DFT results

r2SCAN predicts that monoclinic InGaAl8As8Sb2 (space group #5) has a ΔE_mix vs. Imm2 GaAl4As4Sb and Imm2 InAl4As4Sb of 0.905 meV/atom.